Computed values

We ran r²SCAN+rVV10 on RbFrH$_{2}$Cl$_{4}$ (space group I422) and found that its m$_{n}$* parallel to the (001) plane is 0.43 mₑ and its electron mass parallel to the c-axis is 0.40 mₑ.